LAK on r2SCAN geometries predicts that a Ga atom (bonded to 5 O; 2.35 Å from the defect) at interstitial H (charge +1; as a hydroxyl; nearest metals Ga at 2.3 Å, Ga at 2.6 Å, Ga at 2.7 Å, Ga at 2.8 Å and Ga at 2.9 Å) in amorphous Ga2O3 (remark: such values missed their lab check; a learned potential made the glass; includes a lasting rearrangement of the glass) has a C_Q(⁷¹Ga) of 16.2 MHz. DD-r2SCAN predicts that Ga on Zn's site next to a vacancy of In in InGaZnO4 in P2/m (with its cations ordered, in its lowest form at each charge) (remark: not checked against measurements) has a relaxation volume in charge state -2 with the Fermi level at the valence band maximum of -1.1 Å³, an Ω_rel for q = -2 with EF at the conduction-band minimum of -8.5 Å³, a gradient of formation energy against tensile biaxial strain, (001) plane, charge -2, p-type limit (EF at VBM) of 33 meV/% and a linear coefficient of E_f(ε) for uniaxial stress in the [100] direction, ε > 0 in tension, charge state -2, εF at the VBM of 31 meV/%. rev-vdW-DF2 predicts that surface-bound Al(CH3) on the (211) facet of rhodium (in-plane cell area 1.07 nm²) has a φ (coverage 10.3 nm⁻²) of 4.39 eV, an adsorbate Bader charge, averaged over the adlayer, at 10.3 adsorbates/nm² of 1.23 e, a φ (coverage 11.2 nm⁻²) of 4.38 eV and an adsorbate Bader charge, averaged over the adlayer, at 11.2 adsorbates/nm² of 1.24 e. r2SCAN+rVV10 predicts that the reaction MoO2Cl2 → MoO2Cl* + Cl* at a full inhibitor layer of ethanethiol (bound by EtSH → C2H5S* + ½ H2; 5.9 per nm²) on bare Mo(110) slab (A = 1.54 nm² per cell) (remark: not checked against measurements; the top may be a constrained point on the way into the layer) has a transition-state energy relative to the separated reactants of -0.28 eV. a collision-limit estimate on PBE0-D3(BJ) gives the gas-phase reaction SbMe2(OSiMe3) → SbMe2 + OSiMe3 (remark: not checked against measurements) a log10 of an upper bound on the high-pressure rate constant in s⁻¹ at 200 °C of -19.3, a log10 of an upper bound on the high-pressure rate constant in s⁻¹ at 300 °C of -12.6 and a log10 of an upper bound on the high-pressure rate constant in s⁻¹ at 400 °C of -7.9. detailed balance with unit sticking on r2SCAN+rVV10//rev-vdW-DF2 gives Si2Cl6 adsorbed on Si-terminated IrSi(011) (axes b < a < c) (remark: the same calculation in rev-vdW-DF2 missed its lab check on binding energies) a log₁₀ of the desorption rate coefficient in s⁻¹ at 200 °C of 10.5, a log₁₀ of the desorption rate coefficient in s⁻¹ at 300 °C of 11.5 and a log₁₀ of the desorption rate coefficient in s⁻¹ at 400 °C of 12.2. CCSD(T)//ωB97X-D3(BJ) gives the gas-phase dissociative ionization e⁻ + GeCl2(PH3) → GeCl(PH3) + Cl⁺ + 2 e⁻ (remark: not checked against measurements) an Eth (thermochemical, 0 K) of 16.78 eV. rev-vdW-DF2//r2SCAN+rVV10 predicts that the reaction [C2H3O2]* + Ru(EtCp)(dmpd) → dmpd* + [C2H3O2]Ru(EtCp) (Ru(EtCp)(dmpd) = (2,4-dimethylpentadienyl)(ethylcyclopentadienyl)ruthenium) at a full inhibitor layer of acetic acid (bound by AcOH + NH2* → C2H3O2* + NH3; 4.3 per nm²) on amorphous Si3N4 with 4.3 NH2 and 4.3 NH per nm² (1.16 nm² cell) (remark: not checked against measurements; from a constrained structure, not a true saddle; its edge-sharing tetrahedra may be unusually reactive; one patch of a glass that a learned potential made; the slab has a lower form) has a transition-state energy relative to the separated reactants of 4.86 eV and a transition-state energy relative to the adsorbed state of 5.70 eV.